Calculated properties

| Compound | Symmetry | Case | Functional | Remark | Total magnetic moment per atom [μB per atom] |
|---|---|---|---|---|---|
| CoCu2 | C2/m | on the lattice of IrCu2 | LDA | - | 0.53 |
| monoclinic Cu10PtCo | C2/m | - | PBEsol | - | 0.10 |
| tetragonal Sn2CoCr3 | P4mm | - | r2SCAN | doubtful | 0.81 |
| orthorhombic RuTaO4 | Cmmm | - | r2SCAN | - | 0.17 |